Calculated properties

M-type LuTaO4 (C2/c), Ru substituting for Lu, 1 in 4 / MS-B86bl / net spin moment of the cell: 1 μB / largest spin moment on one atom: 0.868 μB
monoclinic Cd₃S₂Te (Cm), substitutional manganese impurity at the cadmium site (next to 3 S and 1 Te), 1 in every 15 substituted / PBEsol+SOC / net spin moment of the cell: 4.993 μB / largest spin moment on one atom: 4.227 μB / largest orbital moment on one atom, in size: 0.010 μB
monoclinic Cd₅S₄Se (Cm), neutral vacant cadmium site (site 5 of 5), 30-atom supercell / DFT-PBEsol (remark: doubtful: the moment doesn't fit the electron count, so bands are partly filled on this k-mesh) / net spin moment of the cell: 0.863 μB / largest spin moment on one atom: 0.102 μB
MnCu2Al Heusler alloy (Fm-3m), neutral Al-on-Cu antisite, 32-atom cell / DFT-PBEsol (remark: doubtful) / net spin moment of the cell: 27.19 μB